Calculated properties

We ran harmonic transition-state theory on rev-vdW-DF2 on the reaction Ti(NH2)(HI)I2* → Ti(NH2)I2* + HI* on N/Ti-terminated TiN(100) (remark: this method missed its lab check on barriers; no saddle was found on the path) and found that its log10 of the backward rate constant in s⁻¹ (300 °C, per site at unit coverages) is 13.1.

We ran harmonic transition-state theory on RPBE//rev-vdW-DF2 on the elementary step AlH(CH3)2* → AlH(CH3)* + CH3* over the Al termination of Al3Ta(110) covered by an additional 17.2 Al atoms per nm² (cell cross-section 1.4 nm^2) (remark: the surface itself rearranges; the barrier may be too high, as the path starts above the reactants' lowest state) and found that its log10 of the backward rate constant in s⁻¹ (300 °C, per site at unit coverages) is 9.8.

When CH3CH2I(a) → CH2CH2I(a) + H(a) on the Mo(110) surface with a preadsorbed bromine density of 5.3 atoms/nm² (cell cross-section 1.12 nm^2) is calculated with harmonic transition-state theory on optB88-vdW//rev-vdW-DF2 (remark: the same calculation in rev-vdW-DF2 missed its lab check on clean surfaces' barriers; the layer rearranges into a higher form than its reference, and a lower one may exist; an adsorbed state may be short-lived; the saddle is mainly another motion than the bond's breaking; further bonds break past the saddle), the log10 of the backward rate constant in s⁻¹ (300 °C, per site at unit coverages) is 12.9.

When the reaction SiH3CH3* → CH3* + SiH3* on Ru/Si-terminated CsCl-type RuSi(110) precovered with 7.2 Cl per nm² (cell cross-section 0.97 nm^2) is calculated with harmonic transition-state theory on rev-vdW-DF2 (remark: this method missed its lab check on clean surfaces' barriers; the surface itself rearranges; the layer rearranges into a higher form than its reference, and a lower one may exist; the barrier may be too high, as the path starts above the reactants' lowest state), the log10 of the backward rate constant in s⁻¹ (300 °C, per site at unit coverages) is 4.8.

When the reaction Zr(CH3)2Cp2* → Zr(CH2)(CH3)Cp2* + H* on Al-terminated D023-ZrAl3(110) is calculated with harmonic transition-state theory on RPBE//rev-vdW-DF2 (remark: the barrier may be too low, as DFT didn't follow the whole path), the log10 of the backward rate constant in s⁻¹ (300 °C, per site at unit coverages) is -0.1 and the log10 of the reaction probability per collision from the gas (300 °C) is -16.4.

We ran harmonic transition-state theory on r2SCAN+rVV10//rev-vdW-DF2 on the fragmentation of surface-bound Ni(PF3)3 into Ni(PF3)2 and PF3 adsorbates on NiSi(010) (Ni and Si in the terminating layer, unit cell edges b < a < c) (remark: the same calculation in rev-vdW-DF2 missed its lab check on barriers) and found that its log10 of the backward rate constant in s⁻¹ (300 °C, per site at unit coverages) is 5.7.

We ran harmonic transition-state theory on r2SCAN+rVV10//rev-vdW-DF2 on the reaction HfCp2(NH)* → HfCp(NH)* + (Cp)* on Hf/N-terminated HfN(100) (remark: the same calculation in rev-vdW-DF2 missed its lab check on barriers) and found that its log10 of the backward rate constant in s⁻¹ (300 °C, per site at unit coverages) is 7.6.

We ran harmonic transition-state theory on optB88-vdW//rev-vdW-DF2 on HCOOH* → CHOH* + O* on Ru(10-15) precovered with 2.2 tmm nm⁻² (1.35 nm² cell, tmm: trimethylenemethane) (remark: the same calculation in rev-vdW-DF2 missed its lab check on clean surfaces' barriers; the layer rearranges into a lower form than its reference; the layer has a lower arrangement that the search missed; counts from the reactant's rearranged layer; the search may have missed a lower arrangement of the layer) and found that its log10 of the backward rate constant in s⁻¹ (300 °C, per site at unit coverages) is -0.1.